Calculated properties

Calculations on an O atom (bonded to 1 Ga and 3 Zn; 2.87 Å from the defect) at an O vacancy holding one H (charge -1; as H on metal; the missing O was bonded to 1 In, 1 Ga and 1 Zn; nearest metals Ga at 1.8 Å, Zn at 2.1 Å, In at 2.3 Å, Zn at 2.9 Å and Zn at 3.2 Å) in low-density a-InGaZnO4 model with ρ = 5.24 g·cm⁻³ with HSE06 on r2SCAN geometries (remark: such values missed their lab check; a learned potential made the glass; it may ionize in a larger cell; metals trap two of the electrons, and in HSE06 such forms are almost never as stable as charge +1) yield a C_Q(¹⁷O) of -2.75 MHz.